Simulation summary

According to r²SCAN, Na2PmHoS4 (P2/m) (remark: 4f levels left out) has a hull distance of 5 meV/atom and a density ρ of 4.33 g/cm³.

According to r2SCAN + spin-orbit coupling, orthorhombic CaB4O7 (Pmn2_1) has a VB spin splitting of 0.00 meV and a magnitude of the conduction-band spin splitting of 0.00 meV.